1. ordered Mg₄In₀.₅Ga₂.₅ [I4̄, no. 82]: r²SCAN minimum magnesium–gallium bond distance d_min 2.71 Å, minimum magnesium–indium bond distance d_min 2.86 Å
2. Mg₅NiAu₆ [Immm, no. 71]: r²SCAN minimum nickel–gold bond distance d_min 2.69 Å, minimum magnesium–gold bond distance d_min 2.76 Å
3. C4H3O2N2I [P21]: r²SCAN+rVV10 minimum hydrogen–nitrogen bond distance d_min 1.02 Å, minimum carbon–hydrogen bond distance d_min 1.08 Å, minimum carbon–oxygen bond distance d_min 1.23 Å, C–C nearest-neighbor distance 1.36 Å, minimum carbon–iodine bond distance d_min 2.07 Å
4. C22H22I8N4S4 [P-1]: r²SCAN+rVV10 minimum carbon–hydrogen bond distance d_min 1.08 Å, minimum hydrogen–nitrogen bond distance d_min 1.10 Å, minimum carbon–nitrogen bond distance d_min 1.33 Å, minimum carbon–sulfur bond distance d_min 1.75 Å, I–I nearest-neighbor distance 2.80 Å
5. CaAuAl [P4/nmm, no. 129]: r²SCAN minimum gold–aluminum bond distance d_min 2.61 Å, minimum calcium–gold bond distance d_min 3.15 Å
6. HgCrPuO6 [C2/c]: r²SCAN+U minimum chromium–oxygen bond distance d_min 1.94 Å, minimum plutonium–oxygen bond distance d_min 1.94 Å, minimum mercury–oxygen bond distance d_min 2.03 Å
7. Ti₆Ru₇Al₁₆ [Fm3̄m, no. 225]: r²SCAN minimum ruthenium–aluminum bond distance d_min 2.47 Å, minimum titanium–aluminum bond distance d_min 2.78 Å
8. Pt₃Sn₄ [C2/m, no. 12]: r²SCAN minimum platinum–tin bond distance d_min 2.64 Å
9. IrPd₃Al₄ [P4/mmm, no. 123]: r²SCAN minimum iridium–aluminum bond distance d_min 2.61 Å, minimum palladium–aluminum bond distance d_min 2.63 Å
10. Ag₅Cl₂F₅ [P1̄, no. 2]: r²SCAN minimum silver–fluorine bond distance d_min 2.16 Å, minimum silver–chlorine bond distance d_min 2.44 Å
11. Ba12CaAg6 [Im-3]: r²SCAN Ag–Ag nearest-neighbor distance 2.83 Å, minimum barium–silver bond distance d_min 3.34 Å, minimum barium–calcium bond distance d_min 4.39 Å
12. SrAg₂Al₅ [Immm, no. 71]: r²SCAN minimum silver–aluminum bond distance d_min 2.54 Å, minimum strontium–silver bond distance d_min 3.28 Å
13. Y₄Rh₂InGe₄ [C2/m, no. 12]: r²SCAN minimum rhodium–germanium bond distance d_min 2.49 Å, minimum indium–germanium bond distance d_min 2.87 Å, minimum yttrium–germanium bond distance d_min 2.93 Å
14. NiRhIn₂ [P4/mmm, no. 123]: r²SCAN minimum nickel–indium bond distance d_min 2.75 Å, minimum rhodium–indium bond distance d_min 2.75 Å
15. YAgPo₂ [P4̄2₁m, no. 113]: r²SCAN+rVV10 minimum silver–polonium bond distance d_min 2.97 Å, minimum yttrium–polonium bond distance d_min 3.08 Å
16. ordered Ba₀.₈Sr₀.₂H₂ [R3̄m, no. 166]: r²SCAN minimum strontium–hydrogen bond distance d_min 2.52 Å, minimum barium–hydrogen bond distance d_min 2.72 Å
17. SrAuIn₂ [Cmcm, no. 63]: r²SCAN minimum gold–indium bond distance d_min 2.87 Å, minimum strontium–gold bond distance d_min 3.22 Å
18. Fr₂KNiF₆ [I4/mmm, no. 139]: r²SCAN+U minimum nickel–fluorine bond distance d_min 1.83 Å, minimum potassium–fluorine bond distance d_min 2.60 Å, minimum francium–fluorine bond distance d_min 3.17 Å
19. HoH₂Br [R3̄m, no. 166]: r²SCAN+rVV10 minimum holmium–hydrogen bond distance d_min 2.15 Å, minimum holmium–bromine bond distance d_min 2.88 Å
20. Bi₆Cr₂O₁₅ [Ccc2, no. 37]: r²SCAN minimum chromium–oxygen bond distance d_min 1.62 Å, minimum bismuth–oxygen bond distance d_min 2.10 Å
21. K₂CdBe₂S₄ [C2/m, no. 12]: r²SCAN minimum beryllium–sulfur bond distance d_min 2.08 Å, minimum cadmium–sulfur bond distance d_min 2.61 Å, minimum potassium–sulfur bond distance d_min 3.20 Å
22. Na₂Cu₂PoO₆ [C2/m, no. 12]: r²SCAN+U minimum copper–oxygen bond distance d_min 1.97 Å, minimum polonium–oxygen bond distance d_min 2.03 Å, minimum sodium–oxygen bond distance d_min 2.28 Å
23. FeC6N6H4 [P21/c]: r²SCAN+rVV10 minimum nitrogen–hydrogen bond distance d_min 1.03 Å, minimum carbon–nitrogen bond distance d_min 1.16 Å, minimum iron–carbon bond distance d_min 1.86 Å
24. Cs₂YMg₃F₁₂ [R3̄m, no. 166]: r²SCAN minimum magnesium–fluorine bond distance d_min 1.96 Å, minimum yttrium–fluorine bond distance d_min 2.17 Å, minimum cesium–fluorine bond distance d_min 3.23 Å
25. Sn₃O(PO₄)₃ [P2₁/m, no. 11]: r²SCAN minimum phosphorus–oxygen bond distance d_min 1.50 Å, minimum tin–oxygen bond distance d_min 1.99 Å
26. Pt₃AuB [C2/m, no. 12]: r²SCAN minimum platinum–boron bond distance d_min 2.16 Å, minimum platinum–gold bond distance d_min 2.80 Å
27. Ba2PdInO6 [Fm-3m]: r²SCAN minimum palladium–oxygen bond distance d_min 1.99 Å, minimum indium–oxygen bond distance d_min 2.13 Å, minimum barium–oxygen bond distance d_min 2.91 Å
28. GaAl₁₄Si [Amm2, no. 38]: r²SCAN minimum aluminum–silicon bond distance d_min 2.79 Å, Al–Al nearest-neighbor distance 2.80 Å, minimum gallium–aluminum bond distance d_min 2.80 Å
29. Li7Mn5O12 [P-1]: r²SCAN+U minimum manganese–oxygen bond distance d_min 1.91 Å, minimum lithium–oxygen bond distance d_min 2.00 Å
30. C₂₁H₁₇NO [P2₁, no. 4]: r²SCAN+rVV10 minimum carbon–hydrogen bond distance d_min 1.08 Å, minimum carbon–oxygen bond distance d_min 1.23 Å, minimum carbon–nitrogen bond distance d_min 1.37 Å, C–C nearest-neighbor distance 1.38 Å
31. Sr₂Rh₃AgSb₄ [P4̄m2, no. 115]: r²SCAN minimum rhodium–antimony bond distance d_min 2.62 Å, minimum silver–antimony bond distance d_min 2.74 Å, minimum strontium–antimony bond distance d_min 3.51 Å
32. (NH4)2PuCl6 [Fm-3m]: r²SCAN+rVV10 minimum nitrogen–hydrogen bond distance d_min 1.03 Å, minimum plutonium–chlorine bond distance d_min 2.58 Å